Computed values

* one additional O atom incorporated in an amorphous NbN matrix, in one cell, at the highest saddle of the easiest endless path, with nearby atoms Nb 2.16, Nb 2.19, Nb 2.23, N 2.42, Nb 2.51, Nb 2.62, Nb 2.70 Å away, without zero-point energy: DFT (r2SCAN) (remark: not checked against measurements; for H in metallic glasses such barriers are mostly above the measured ones; a learned potential made the glass) permeability activation energy E$_Φ$ per atom referenced to ³O$_2$(g) -1.67 eV, diffusion energy barrier 2.56 eV
* one additional O atom incorporated in an amorphous Cu$_{50}$Ta$_{50}$ matrix, in one cell, at the highest saddle of the easiest endless path, with nearby atoms Ta 1.98, Cu 2.02, Ta 2.06, Ta 2.18, Ta 2.46 Å away, without zero-point energy: DFT (r2SCAN) (remark: not checked against measurements; for H in metallic glasses such barriers are mostly above the measured ones; a learned potential made the glass) permeability activation energy E$_Φ$ per atom referenced to ³O$_2$(g) -2.05 eV
* an extra F atom in amorphous Ta50Si20N30, in one cell, at the highest saddle of the easiest endless path, with nearby atoms Ta 2.02, Si 2.27, Ta 2.36, Ta 2.50 Å away, without zero-point energy: PBEsol on rescaled r2SCAN geometries (remark: not checked against measurements; for H in metallic glasses such barriers are mostly above the measured ones; a learned potential made the glass) activation energy for permeation per atom relative to F$_2$ gas -0.66 eV
* one additional Ar atom incorporated in an amorphous Ta$_{36}$Si$_{14}$N$_{50}$ matrix, in one cell, at the highest saddle of the easiest endless path, with nearby atoms N 2.44, N 2.45, Ta 2.48, Ta 2.55, Si 2.59, N 2.63, Si 2.67, N 2.74, N 2.76, Ta 2.95, Ta 3.01 Å away, without zero-point energy: PBEsol on rescaled r2SCAN geometries (remark: not checked against measurements; one hop may have a higher saddle; for H in metallic glasses such barriers are mostly above the measured ones; a learned potential made the glass) E$_P$ per atom, from Ar gas 7.00 eV, diffusion energy barrier 4.13 eV
* an extra H atom in amorphous Ta75Si25, mean over cells, without zero-point energy: DFT (r2SCAN) (remark: this method missed its lab check on diffusion barriers; for H in metallic glasses such barriers are mostly above the measured ones; a learned potential made the glass) activation energy for permeation per atom relative to H$_2$ gas 0.10 eV, diffusion energy barrier 0.59 eV
* one additional H atom incorporated in an amorphous Ta$_4$N matrix, highest transition state along the easiest infinite diffusion path in a single cell, Ta neighbor distances 1.83/1.92/1.95 Å, no ZPVE: DFT (r2SCAN) (remark: not checked against measurements; for H in metallic glasses such barriers are mostly above the measured ones; a learned potential made the glass) activation energy for permeation per atom relative to H$_2$ gas 0.09 eV, diffusion energy barrier 0.70 eV
* one additional Cl atom incorporated in an amorphous TiN matrix, in one cell, at the highest saddle of the easiest endless path, with nearby atoms Ti 2.23, Ti 2.39, Ti 2.46, Ti 2.54, N 2.55, Ti 2.66, Ti 2.76 Å away, without zero-point energy: RPBE on rescaled r2SCAN geometries (remark: not checked against measurements; one hop may have a higher saddle; the chain of hops may not join up in DFT; for H in metallic glasses such barriers are mostly above the measured ones; a learned potential made the glass) activation energy for permeation per atom relative to Cl$_2$ gas 2.76 eV
* one additional Cl atom incorporated in an amorphous Mo$_2$C matrix, in one cell, at the highest saddle of the easiest endless path, with nearby atoms Mo 2.22, Mo 2.29, Mo 2.29, Mo 2.48, Mo 2.62 Å away, without zero-point energy: PBEsol on rescaled r2SCAN geometries (remark: not checked against measurements; an unconverged hop may be higher; for H in metallic glasses such barriers are mostly above the measured ones; a learned potential made the glass) activation energy for permeation per atom relative to Cl$_2$ gas 4.56 eV
* one additional He atom incorporated in an amorphous Ru$_{50}$Ta$_{50}$ matrix, mean of the supercells, without zero-point correction: PBEsol on rescaled r2SCAN geometries (remark: not checked against measurements; for H in metallic glasses such barriers are mostly above the measured ones; a learned potential made the glass) E$_P$ per atom, from He gas 3.91 eV
* one additional N atom incorporated in an amorphous Ru$_{37}$Ta$_{37}$N$_{26}$ matrix, in one cell, at the highest saddle of the easiest endless path, with nearby atoms Ta 2.00, Ru 2.08, Ru 2.08, Ta 2.32, Ta 2.35 Å away, without zero-point energy: RPBE on rescaled r2SCAN geometries (remark: not checked against measurements; exchange with the host's own atoms wasn't searched, and may be easier; for H in metallic glasses such barriers are mostly above the measured ones; a learned potential made the glass) activation energy for permeation per atom relative to N$_2$ gas 1.34 eV, diffusion energy barrier 2.11 eV
* one additional Cl atom incorporated in an amorphous W$_2$C matrix, in one cell, at the highest saddle of the easiest endless path, with nearby atoms W 2.28, W 2.35, W 2.35, W 2.40, C 2.41, C 2.48, W 2.88 Å away, without zero-point energy: RPBE on rescaled r2SCAN geometries (remark: not checked against measurements; for H in metallic glasses such barriers are mostly above the measured ones; a learned potential made the glass) activation energy for permeation per atom relative to Cl$_2$ gas 5.24 eV
* an extra F atom in amorphous Ti47N33O20, in one cell, at the highest saddle of the easiest endless path, with nearby atoms Ti 1.93, Ti 1.98, Ti 2.41 Å away, without zero-point energy: RPBE on rescaled r2SCAN geometries (remark: not checked against measurements; for H in metallic glasses such barriers are mostly above the measured ones; a learned potential made the glass) activation energy for permeation per atom relative to F$_2$ gas -1.97 eV